{"formula": "AgPd6Ba2Ge", "sg": "C2/m, No. 12", "xc": "r2SCAN meta-GGA", "number of 5p electrons per barium atom in filled states": 6.0, "barium 5p band centre (filled states only, Fermi level at zero) [eV]": -13.40, "number of 4d electrons per palladium atom in filled states": 9.5, "palladium 4d band centre (filled states only, Fermi level at zero) [eV]": -2.56, "number of 4d electrons per silver atom in filled states": 9.8, "silver 4d band centre (filled states only, Fermi level at zero) [eV]": -4.63}